optB88-vdW predicts that a sheet of SiSSe (space group P3m1) (1 layer) has a computed energy band gap of 0.68 eV.

HSE06@PBE gives chalcopyrite silver aluminum ditelluride a computed energy band gap of 1.86 eV. Experimentally, AgAlTe2 (I-42d) has a band gap of 2.27 eV (chalcopyrite, 300 K).